compound	case	functional	remark	classical turning point at 3 eV [Å]	classical turning point at 10 eV [Å]	classical turning point at 30 eV [Å]	classical turning point at 100 eV [Å]
two-atom system of uncharged Ni and Tl in free space	lowest state identified, atoms colliding head-on, vs. initial relative kinetic energy	scalar-relativistic Hartree-Fock	not checked against measurements; lacks spin-orbit coupling, which matters here	2.078	1.730	1.446	1.152